formula  space group  system  theory  remark  overall reaction energy per atom removed [eV]
bulk AlF3  R-3c  etch reaction AlF3(s) + 2 CO(g) → AlF3(CO)2(g)  HSE06-D3(BJ)//r2SCAN+rVV10  only r2SCAN+rVV10 has a lab check's verdict  2.07
NiCl2(10-14) with one added NiCl2 unit  -  reaction Ni* + 2 Cl* + Hacac(g) → NiCl(acac)(g) + HCl(g) at the added Ni atom (originally bonded to 4 Cl), 1.44 nm² cell  RPBE//r2SCAN+rVV10  r2SCAN+rVV10 missed its lab check on which materials etch; its electronic state is in doubt  0.21
InF3 surface with (01-12) orientation  -  reaction In* + 3 F* + C2H6(g) → In vacancy + InF2(C2H5)(g) + HF(g) at a top In atom (originally bonded to 6 F), simulation cell with a 1.17 nm² cross-section parallel to the surface  RPBE//r2SCAN+rVV10  r2SCAN+rVV10 missed its lab check on which materials etch  3.78
ScF3(100), fivefold site  -  reaction Sc* + 3 F* + Al(CH3)3(g) → Sc vacancy + ScF2(CH3)(g) + AlF(CH3)2(g) at a top Sc atom (originally bonded to 5 F), simulation cell with a 1.62 nm² cross-section parallel to the surface  rev-vdW-DF2//r2SCAN+rVV10  r2SCAN+rVV10 missed its lab check on which materials etch; the vacancy's form may be peculiar to r2SCAN+rVV10  5.56
GaF3(01-12) carrying one additional GaF3 formula unit  -  reaction Ga* + 3 F* + 3 Sn(acac)2(g) → Ga(acac)3(g) + 3 SnF(acac)(g) at the added Ga atom (originally bonded to 6 F), simulation cell with a 2.01 nm² cross-section parallel to the surface  RPBE//r2SCAN+rVV10  r2SCAN+rVV10 missed its lab check on which materials etch  -0.92
LiF surface with (100) orientation  -  reaction Li* + F* + HBr(g) → Li vacancy + LiBr(g) + HF(g) at a top Li atom (originally bonded to 5 F), simulation cell with a 1.18 nm² cross-section parallel to the surface  ωB97M-V//r2SCAN+rVV10  r2SCAN+rVV10 missed its lab check on which materials etch  3.56
ZnO(s)  P63mc  etch reaction ZnO(s) + 2 Hdmae(g) → Zn(dmae)2(g) + H2O(g) (dmae = 2-dimethylaminoethoxide)  ωB97M-V//r2SCAN+rVV10  only r2SCAN+rVV10 has a lab check's verdict  1.03
F-covered bixbyite In2O3(111) with 3.4 F atoms per nm²  -  reaction In* + 3 F* + 3 Hacac(g) → In vacancy + In(acac)3(g) + 3 HF(g) at a top In atom (originally bonded to 3 O and 3 F), simulation cell with a 1.78 nm² cross-section parallel to the surface  r2SCAN+rVV10  this method missed its lab check on which materials etch  4.96
amorphous HfO2 with 6.7×10¹⁴ F atoms/cm²  -  reaction Hf* + 4 F* + 4 SiI4(g) → Hf vacancy + HfI4(g) + 4 SiFI3(g) at a top Hf atom (originally bonded to 5 F and 1 O), simulation cell with a 1.19 nm² cross-section parallel to the surface  ωB97M-V//r2SCAN+rVV10  r2SCAN+rVV10 missed its lab check on which materials etch; one patch of a glass that a learned potential made; the surface is metastable, as it has a lower form  3.55
surface-fluorinated monoclinic ZrO2(-111) (F coverage: 18.0 atoms/nm²)  -  reaction Zr* + 4 F* + 2 PMe3(g) → Zr vacancy + ZrF4(PMe3)2(g) at a top Zr atom (originally bonded to already come out onto the surface, 6.4 Å from its site, and has 6 F), with surface reconstruction, 1.33 nm² surface cell  RPBE//r2SCAN+rVV10  not checked against measurements; the surface has many rebuilt forms, and lower ones may exist; the surface is metastable, as it has a lower form  0.25
MgO(100) at zero adsorbate coverage  -  reaction Mg* + 2 H(Me2amd)(g) → Mg vacancy holding 2 H + Mg(Me2amd)2(g) (Me2amd = N,N'-dimethylacetamidinate) at a top Mg atom (originally bonded to 5 O), simulation cell with a 1.41 nm² cross-section parallel to the surface  ωB97M-V//r2SCAN+rVV10  r2SCAN+rVV10 missed its lab check on which materials etch  1.73
Co(0001) with one atom added on the surface  -  reaction Co* + CO(g) → Co(CO)(g) at the added Co atom (originally bonded to 3 Co), simulation cell with a 1.31 nm² cross-section parallel to the surface  RPBE//r2SCAN+rVV10  not checked against measurements  1.67
YF3(s)  Pnma  etch reaction YF3(s) + 3 HCl(g) → YCl3(g) + 3 HF(g)  ωB97M-V//r2SCAN+rVV10  only r2SCAN+rVV10 has a lab check's verdict  4.93
beta-ZrF4 (-111)  -  reaction Zr* + 4 F* + 4 HCl(g) → Zr vacancy + ZrCl4(g) + 4 HF(g) at a top Zr atom (originally bonded to 6 F), simulation cell with a 1.80 nm² cross-section parallel to the surface  rev-vdW-DF2//r2SCAN+rVV10  r2SCAN+rVV10 missed its lab check on which materials etch  2.91
(010) surface of fluorinated β-Ga2O3, 11.6 F atoms/nm²  -  reaction Ga* + 3 F* + SiH4(g) → Ga vacancy + GaHF2(g) + SiH3F(g) at a top Ga atom (originally bonded to 3 F and 2 O), simulation cell with a 1.37 nm² cross-section parallel to the surface  rev-vdW-DF2//r2SCAN+rVV10  r2SCAN+rVV10 missed its lab check on which materials etch; the surface is metastable, as it has a lower form  3.14
HfF4(s)  C2/c  etch reaction HfF4(s) + 2 CH3SH(g) → HfF2(SCH3)2(g) + 2 HF(g)  rev-vdW-DF2//r2SCAN+rVV10  only r2SCAN+rVV10 has a lab check's verdict  3.82